Within HSE06 hybrid DFT, ordered PbSi₀.₂₅Ge₀.₇₅ in Pmm2 is found to have a density of states within about 0.2 eV of the Fermi level of 0.335 states/eV per atom.

HfSn₄S₄Se₆ in P3m1 (same cell size and shape as Sn₄GeS₄Se₆) was studied in HSE06+D3(BJ), where its calculated smallest direct gap equals 1.767 eV.